Crystal	Symmetry	Theory	Result
V2RhIr3	Cmmm, #65	r²SCAN	average atomic basin volume of vanadium from Bader analysis 8.9 Å³; average atomic basin volume of rhodium from Bader analysis 13.8 Å³; average atomic basin volume of iridium from Bader analysis 16.9 Å³
NaHg2O2Cl	P6222	r²SCAN	average atomic basin volume of sodium from Bader analysis 9.2 Å³; average atomic basin volume of mercury from Bader analysis 23.4 Å³; average atomic basin volume of oxygen from Bader analysis 15.4 Å³; average atomic basin volume of chlorine from Bader analysis 32.0 Å³
ScAgIn	P63/mmc, #194	r²SCAN	average atomic basin volume of scandium from Bader analysis 13.1 Å³; average atomic basin volume of silver from Bader analysis 24.2 Å³; average atomic basin volume of indium from Bader analysis 24.8 Å³
Li2PuSe3	C2/m	r²SCAN	average atomic basin volume of lithium from Bader analysis 4.1 Å³; average atomic basin volume of plutonium from Bader analysis 19.6 Å³; average atomic basin volume of selenium from Bader analysis 36.2 Å³
K2In3	I4/mmm, #139	r²SCAN	average atomic basin volume of potassium from Bader analysis 26.2 Å³; average atomic basin volume of indium from Bader analysis 42.2 Å³
NbVPt6	P4/mmm, #123	r²SCAN	average atomic basin volume of niobium from Bader analysis 11.5 Å³; average atomic basin volume of vanadium from Bader analysis 9.6 Å³; average atomic basin volume of platinum from Bader analysis 16.9 Å³
YZrPd6	P4/mmm	r²SCAN	average atomic basin volume of yttrium from Bader analysis 13.2 Å³; average atomic basin volume of zirconium from Bader analysis 12.5 Å³; average atomic basin volume of palladium from Bader analysis 17.8 Å³
YScNi2Sb2	Pm	r²SCAN	average atomic basin volume of yttrium from Bader analysis 15.1 Å³; average atomic basin volume of scandium from Bader analysis 11.5 Å³; average atomic basin volume of nickel from Bader analysis 16.9 Å³; average atomic basin volume of antimony from Bader analysis 29.6 Å³
PdAu2	C2/m	r²SCAN	average atomic basin volume of palladium from Bader analysis 15.2 Å³; average atomic basin volume of gold from Bader analysis 17.3 Å³
La(SeH)2Cl	P21/m, #11	r²SCAN	average atomic basin volume of lanthanum from Bader analysis 21.1 Å³; average atomic basin volume of hydrogen from Bader analysis 8.7 Å³; average atomic basin volume of selenium from Bader analysis 30.3 Å³; average atomic basin volume of chlorine from Bader analysis 28.5 Å³
Ra5GeBr5	C2/m, #12	r2SCAN+rVV10	average atomic basin volume of radium from Bader analysis 36.4 Å³; average atomic basin volume of germanium from Bader analysis 55.2 Å³; average atomic basin volume of bromine from Bader analysis 46.1 Å³
Co2In2O7	I41/amd, #141	r2SCAN+U	average atomic basin volume of cobalt from Bader analysis 6.7 Å³; average atomic basin volume of indium from Bader analysis 11.2 Å³; average atomic basin volume of oxygen from Bader analysis 10.8 Å³
Sr3CdPtO6	R-3c	r²SCAN	average atomic basin volume of strontium from Bader analysis 16.1 Å³; average atomic basin volume of cadmium from Bader analysis 15.9 Å³; average atomic basin volume of platinum from Bader analysis 11.9 Å³; average atomic basin volume of oxygen from Bader analysis 13.4 Å³
Ca3Au2In4	C2/m, #12	r²SCAN	average atomic basin volume of calcium from Bader analysis 14.8 Å³; average atomic basin volume of gold from Bader analysis 33.2 Å³; average atomic basin volume of indium from Bader analysis 29.1 Å³
Ca2NiIr3Sb4	P-4m2	r²SCAN	average atomic basin volume of calcium from Bader analysis 14.4 Å³; average atomic basin volume of nickel from Bader analysis 16.2 Å³; average atomic basin volume of iridium from Bader analysis 25.8 Å³; average atomic basin volume of antimony from Bader analysis 22.5 Å³
BaPdTeO6	P312, #149	r²SCAN	average atomic basin volume of barium from Bader analysis 26.0 Å³; average atomic basin volume of palladium from Bader analysis 11.2 Å³; average atomic basin volume of tellurium from Bader analysis 8.8 Å³; average atomic basin volume of oxygen from Bader analysis 15.2 Å³
Ag2AuZn7	Cm, #8	r²SCAN	average atomic basin volume of silver from Bader analysis 18.8 Å³; average atomic basin volume of gold from Bader analysis 22.0 Å³; average atomic basin volume of zinc from Bader analysis 14.0 Å³
Y2MnRh4Ge3	P-4m2, #115	r²SCAN	average atomic basin volume of yttrium from Bader analysis 15.3 Å³; average atomic basin volume of manganese from Bader analysis 12.7 Å³; average atomic basin volume of rhodium from Bader analysis 20.6 Å³; average atomic basin volume of germanium from Bader analysis 16.5 Å³
Y3Ga3Al	C2/m	r²SCAN	average atomic basin volume of yttrium from Bader analysis 17.8 Å³; average atomic basin volume of gallium from Bader analysis 28.9 Å³; average atomic basin volume of aluminum from Bader analysis 16.4 Å³
La2Pd2Au	P4/mbm, #127	r²SCAN	average atomic basin volume of lanthanum from Bader analysis 21.6 Å³; average atomic basin volume of palladium from Bader analysis 23.1 Å³; average atomic basin volume of gold from Bader analysis 29.3 Å³
C30H20Co2N6O8	P-1, #2	r2SCAN+rVV10	average atomic basin volume of cobalt from Bader analysis 9.2 Å³; average atomic basin volume of carbon from Bader analysis 9.3 Å³; average atomic basin volume of oxygen from Bader analysis 15.9 Å³; average atomic basin volume of nitrogen from Bader analysis 12.2 Å³; average atomic basin volume of hydrogen from Bader analysis 6.2 Å³
SrPdP	P-6m2, #187	r²SCAN	average atomic basin volume of strontium from Bader analysis 18.6 Å³; average atomic basin volume of palladium from Bader analysis 23.3 Å³; average atomic basin volume of phosphorus from Bader analysis 24.3 Å³
K6SnF12	R-3, #148	r²SCAN	average atomic basin volume of potassium from Bader analysis 19.6 Å³; average atomic basin volume of tin from Bader analysis 9.4 Å³; average atomic basin volume of fluorine from Bader analysis 17.7 Å³
AgIn5Ga2	Cmcm, #63	r²SCAN	average atomic basin volume of silver from Bader analysis 20.9 Å³; average atomic basin volume of indium from Bader analysis 25.4 Å³; average atomic basin volume of gallium from Bader analysis 19.5 Å³
Hf3AuCN	P-3m1	r²SCAN	average atomic basin volume of hafnium from Bader analysis 12.3 Å³; average atomic basin volume of gold from Bader analysis 25.5 Å³; average atomic basin volume of carbon from Bader analysis 13.8 Å³; average atomic basin volume of nitrogen from Bader analysis 12.3 Å³
CrRhSnO6	P42nm, #102	r2SCAN+U	average atomic basin volume of chromium from Bader analysis 7.2 Å³; average atomic basin volume of rhodium from Bader analysis 10.6 Å³; average atomic basin volume of tin from Bader analysis 9.7 Å³; average atomic basin volume of oxygen from Bader analysis 11.5 Å³
Cs3TlNp2Se6	C2/m, #12	r2SCAN+rVV10	average atomic basin volume of cesium from Bader analysis 38.6 Å³; average atomic basin volume of thallium from Bader analysis 31.9 Å³; average atomic basin volume of neptunium from Bader analysis 21.1 Å³; average atomic basin volume of selenium from Bader analysis 37.1 Å³
Li4FeTaO6	C2, #5	r2SCAN+U	average atomic basin volume of lithium from Bader analysis 3.0 Å³; average atomic basin volume of iron from Bader analysis 7.4 Å³; average atomic basin volume of tantalum from Bader analysis 8.8 Å³; average atomic basin volume of oxygen from Bader analysis 13.8 Å³
Ca3Rh4Ga2	C2/m	r²SCAN	average atomic basin volume of calcium from Bader analysis 14.3 Å³; average atomic basin volume of rhodium from Bader analysis 25.4 Å³; average atomic basin volume of gallium from Bader analysis 18.8 Å³
CaWN3	C2/m, #12	r²SCAN	average atomic basin volume of calcium from Bader analysis 13.0 Å³; average atomic basin volume of tungsten from Bader analysis 11.3 Å³; average atomic basin volume of nitrogen from Bader analysis 15.1 Å³
BiCrAsO6	C2, #5	r2SCAN+U	average atomic basin volume of bismuth from Bader analysis 17.6 Å³; average atomic basin volume of chromium from Bader analysis 6.8 Å³; average atomic basin volume of arsenic from Bader analysis 5.9 Å³; average atomic basin volume of oxygen from Bader analysis 12.7 Å³
SrSn2F6	C2/c, #15	r²SCAN	average atomic basin volume of strontium from Bader analysis 16.7 Å³; average atomic basin volume of tin from Bader analysis 23.9 Å³; average atomic basin volume of fluorine from Bader analysis 14.8 Å³